First-principles data

[rev-vdW-DF2] Al-terminated Al3Ti(110) slab with one In atom substituted for Al in its uppermost atomic plane (remark: this method missed its lab check on pure metals): substitution energy (In taken from gaseous InH3 minus 3/2 H2, Al returned to solid Al) = -2.11 eV, segregation energy (from the like site 5.4 Å deep, negative if this site is favored) = -0.75 eV
[scalar-relativistic r2SCAN] isolated neutral Na–Cl diatomic system, collision treated classically, repulsive wall only, lowest state found, as a function of relative translational energy (remark: not checked against measurements): momentum-transfer cross section (at 100 eV) = 2.59 Å², momentum-transfer cross section (at 300 eV) = 1.39 Å², momentum-transfer cross section (at 1000 eV) = 0.647 Å², momentum-transfer cross section (at 3000 eV) = 0.257 Å²